Formula	Case	Method	Remark	Ni 2p3/2 core-level shift with respect to the substrate line [eV]
pristine (010) facet of Pnma NiSi (smallest lattice constant b)	surface Ni atom (bonded to H and 4 Si, and to Si of the adsorbate; 0.2 Å above the adsorbate-free surface's top heavy atom) beside intact adsorbed SiH4, coverage 0.89 × 10¹⁴ cm⁻²	PBEsol ΔSCF on r2SCAN+rVV10 geometries	its lab check passed, but had no case like this; the thin slab distorts; the surface is metastable, as it has a lower form; at best metastable, as a reacted form is lower	-0.31